Simulation summary

formula; functional; remark; result
pseudomorphic V on bare TaC(100); RPBE; the same calculation in r2SCAN+rVV10 missed its lab check on wetting; "incremental formation energy per atom of layer 1 vs. unstrained bulk metal (negative values indicate wetting) 0.84 eV; formation energy per atom of monolayer 2 relative to the unstrained bulk metal -0.52 eV; formation energy per atom of monolayer 3 relative to the unstrained bulk metal -0.12 eV; energy per unit area to cover the bare substrate with one monolayer taken from the bulk metal 1.36 J m-2; cohesive energy per atom of the first monolayer on the substrate, including film–substrate bonding, vs. free atoms (positive = bound) 3.99 eV"
Ag grown pseudomorphically on the clean TaC(100) surface; DFT (PBEsol); the same calculation in r2SCAN+rVV10 missed its lab check on wetting; "incremental formation energy per atom of layer 1 vs. unstrained bulk metal (negative values indicate wetting) 0.46 eV; formation energy per atom of monolayer 2 relative to the unstrained bulk metal -0.11 eV; formation energy per atom of monolayer 3 relative to the unstrained bulk metal -0.02 eV; energy per unit area to cover the bare substrate with one monolayer taken from the bulk metal 0.74 J m-2; cohesive energy per atom of the first monolayer on the substrate, including film–substrate bonding, vs. free atoms (positive = bound) 2.63 eV"
Ru lattice-matched in-plane to an Pd(110) substrate; RPBE; "the same calculation in r2SCAN+rVV10 missed its lab check on wetting; the program warned about an electronic state; the slab's magnetism may be an artefact"; "incremental formation energy per atom of layer 1 vs. unstrained bulk metal (negative values indicate wetting) 1.23 eV; formation energy per atom of monolayer 2 relative to the unstrained bulk metal 0.08 eV; formation energy per atom of monolayer 3 relative to the unstrained bulk metal 0.17 eV; energy per unit area to cover the bare substrate with one monolayer taken from the bulk metal 1.76 J m-2; cohesive energy per atom of the first monolayer on the substrate, including film–substrate bonding, vs. free atoms (positive = bound) 4.75 eV"
Mg lattice-matched in-plane to an Ti(0001) substrate; rev-vdW-DF2; "the same calculation in r2SCAN+rVV10 missed its lab check on wetting; the slab's magnetism may be an artefact"; "incremental formation energy per atom of layer 1 vs. unstrained bulk metal (negative values indicate wetting) -0.36 eV; formation energy per atom of monolayer 2 relative to the unstrained bulk metal -0.01 eV; formation energy per atom of monolayer 3 relative to the unstrained bulk metal 0.07 eV; energy per unit area to cover the bare substrate with one monolayer taken from the bulk metal -0.78 J m-2; cohesive energy per atom of the first monolayer on the substrate, including film–substrate bonding, vs. free atoms (positive = bound) 1.73 eV; burial energy per atom of the first monolayer, below the substrate's top layer 0.81 eV"
pseudomorphic Zn on Rh(110); r2SCAN+rVV10; "this method missed its lab check on wetting; the slab's magnetism may be an artefact"; "incremental formation energy per atom of layer 1 vs. unstrained bulk metal (negative values indicate wetting) -1.40 eV; formation energy per atom of monolayer 2 relative to the unstrained bulk metal -0.02 eV; formation energy per atom of monolayer 3 relative to the unstrained bulk metal -0.13 eV; energy per unit area to cover the bare substrate with one monolayer taken from the bulk metal -2.21 J m-2; cohesive energy per atom of the first monolayer on the substrate, including film–substrate bonding, vs. free atoms (positive = bound) 3.09 eV; burial energy per atom of the first monolayer, below the substrate's top layer 0.67 eV"
Cu grown pseudomorphically on the clean ZrN(100) surface; rev-vdW-DF2; the same calculation in r2SCAN+rVV10 missed its lab check on wetting; "incremental formation energy per atom of layer 1 vs. unstrained bulk metal (negative values indicate wetting) 0.99 eV; formation energy per atom of monolayer 2 relative to the unstrained bulk metal -0.43 eV; formation energy per atom of monolayer 3 relative to the unstrained bulk metal 0.25 eV; energy per unit area to cover the bare substrate with one monolayer taken from the bulk metal 1.52 J m-2; cohesive energy per atom of the first monolayer on the substrate, including film–substrate bonding, vs. free atoms (positive = bound) 2.61 eV"
pseudomorphic Pd on single-layer MoS₂; rev-vdW-DF2; the same calculation in r2SCAN+rVV10 missed its lab check on wetting; "incremental formation energy per atom of layer 1 vs. unstrained bulk metal (negative values indicate wetting) 1.21 eV; formation energy per atom of monolayer 2 relative to the unstrained bulk metal 0.37 eV; formation energy per atom of monolayer 3 relative to the unstrained bulk metal 0.22 eV; energy per unit area to cover the bare substrate with one monolayer taken from the bulk metal 2.23 J m-2; cohesive energy per atom of the first monolayer on the substrate, including film–substrate bonding, vs. free atoms (positive = bound) 2.81 eV"
V lattice-matched in-plane to an Rh(111) substrate; r2SCAN+rVV10; "this method missed its lab check on wetting; the slab's magnetism may be an artefact"; "incremental formation energy per atom of layer 1 vs. unstrained bulk metal (negative values indicate wetting) -0.11 eV; formation energy per atom of monolayer 2 relative to the unstrained bulk metal -0.14 eV; formation energy per atom of monolayer 3 relative to the unstrained bulk metal 0.13 eV; energy per unit area to cover the bare substrate with one monolayer taken from the bulk metal -0.28 J m-2; cohesive energy per atom of the first monolayer on the substrate, including film–substrate bonding, vs. free atoms (positive = bound) 5.02 eV; burial energy per atom of the first monolayer, below the substrate's top layer -1.12 eV"
Ir lattice-matched in-plane to an Rh(111) substrate; r2SCAN+rVV10; "this method missed its lab check on wetting; the slab's magnetism may be an artefact"; "incremental formation energy per atom of layer 1 vs. unstrained bulk metal (negative values indicate wetting) 0.06 eV; formation energy per atom of monolayer 2 relative to the unstrained bulk metal 0.03 eV; formation energy per atom of monolayer 3 relative to the unstrained bulk metal 0.00 eV; energy per unit area to cover the bare substrate with one monolayer taken from the bulk metal 0.15 J m-2; cohesive energy per atom of the first monolayer on the substrate, including film–substrate bonding, vs. free atoms (positive = bound) 7.52 eV; burial energy per atom of the first monolayer, below the substrate's top layer -0.08 eV"
Os lattice-matched in-plane to an Ni(100) substrate; RPBE; "the same calculation in r2SCAN+rVV10 missed its lab check on wetting; the program warned about an electronic state"; "incremental formation energy per atom of layer 1 vs. unstrained bulk metal (negative values indicate wetting) 0.88 eV; formation energy per atom of monolayer 2 relative to the unstrained bulk metal 0.93 eV; energy per unit area to cover the bare substrate with one monolayer taken from the bulk metal 2.24 J m-2; cohesive energy per atom of the first monolayer on the substrate, including film–substrate bonding, vs. free atoms (positive = bound) 6.71 eV; burial energy per atom of the first monolayer, below the substrate's top layer -0.26 eV"
Pt lattice-matched in-plane to an Os(0001) substrate; RPBE; the same calculation in r2SCAN+rVV10 missed its lab check on wetting; "incremental formation energy per atom of layer 1 vs. unstrained bulk metal (negative values indicate wetting) -0.66 eV; formation energy per atom of monolayer 2 relative to the unstrained bulk metal 0.00 eV; formation energy per atom of monolayer 3 relative to the unstrained bulk metal 0.08 eV; energy per unit area to cover the bare substrate with one monolayer taken from the bulk metal -1.61 J m-2; cohesive energy per atom of the first monolayer on the substrate, including film–substrate bonding, vs. free atoms (positive = bound) 5.49 eV; burial energy per atom of the first monolayer, below the substrate's top layer 1.16 eV"
pseudomorphic Os on Ag(111); RPBE; the same calculation in r2SCAN+rVV10 missed its lab check on wetting; "incremental formation energy per atom of layer 1 vs. unstrained bulk metal (negative values indicate wetting) 2.52 eV; formation energy per atom of monolayer 2 relative to the unstrained bulk metal -0.24 eV; formation energy per atom of monolayer 3 relative to the unstrained bulk metal 0.25 eV; energy per unit area to cover the bare substrate with one monolayer taken from the bulk metal 5.25 J m-2; cohesive energy per atom of the first monolayer on the substrate, including film–substrate bonding, vs. free atoms (positive = bound) 5.08 eV; burial energy per atom of the first monolayer, below the substrate's top layer -0.49 eV"
pseudomorphic Co on Au(111); DFT (PBEsol); the same calculation in r2SCAN+rVV10 missed its lab check on wetting; "incremental formation energy per atom of layer 1 vs. unstrained bulk metal (negative values indicate wetting) 1.45 eV; formation energy per atom of monolayer 2 relative to the unstrained bulk metal 0.13 eV; formation energy per atom of monolayer 3 relative to the unstrained bulk metal 0.53 eV; energy per unit area to cover the bare substrate with one monolayer taken from the bulk metal 3.22 J m-2; cohesive energy per atom of the first monolayer on the substrate, including film–substrate bonding, vs. free atoms (positive = bound) 4.37 eV; burial energy per atom of the first monolayer, below the substrate's top layer -0.70 eV"
Ru lattice-matched in-plane to an Mo(110) substrate; DFT (PBEsol); the same calculation in r2SCAN+rVV10 missed its lab check on wetting; "incremental formation energy per atom of layer 1 vs. unstrained bulk metal (negative values indicate wetting) 0.02 eV; formation energy per atom of monolayer 2 relative to the unstrained bulk metal 0.54 eV; formation energy per atom of monolayer 3 relative to the unstrained bulk metal 0.32 eV; energy per unit area to cover the bare substrate with one monolayer taken from the bulk metal 0.06 J m-2; cohesive energy per atom of the first monolayer on the substrate, including film–substrate bonding, vs. free atoms (positive = bound) 7.74 eV; burial energy per atom of the first monolayer, below the substrate's top layer 0.43 eV"
pseudomorphic Ru on Ir(111); DFT (PBEsol); the same calculation in r2SCAN+rVV10 missed its lab check on wetting; "incremental formation energy per atom of layer 1 vs. unstrained bulk metal (negative values indicate wetting) 0.23 eV; formation energy per atom of monolayer 2 relative to the unstrained bulk metal -0.11 eV; formation energy per atom of monolayer 3 relative to the unstrained bulk metal -0.04 eV; energy per unit area to cover the bare substrate with one monolayer taken from the bulk metal 0.57 J m-2; cohesive energy per atom of the first monolayer on the substrate, including film–substrate bonding, vs. free atoms (positive = bound) 7.54 eV; burial energy per atom of the first monolayer, below the substrate's top layer -0.35 eV"
Zn lattice-matched in-plane to an Al(110) substrate; DFT (PBEsol); the same calculation in r2SCAN+rVV10 missed its lab check on wetting; "incremental formation energy per atom of layer 1 vs. unstrained bulk metal (negative values indicate wetting) -0.11 eV; formation energy per atom of monolayer 2 relative to the unstrained bulk metal 0.11 eV; energy per unit area to cover the bare substrate with one monolayer taken from the bulk metal -0.16 J m-2; cohesive energy per atom of the first monolayer on the substrate, including film–substrate bonding, vs. free atoms (positive = bound) 1.69 eV; burial energy per atom of the first monolayer, below the substrate's top layer 0.16 eV"